Simulation summary

Within GGA-PBE, Ag₂Pd₂Y₃Li (No. 166) is found to have a density of states within about 0.2 eV of the Fermi level of 0.669 states/eV per atom.

RhNaO₂ (No. 166) was studied in GGA-PBEsol, where its mean Fermi velocity equals 1.522 10⁵ m/s.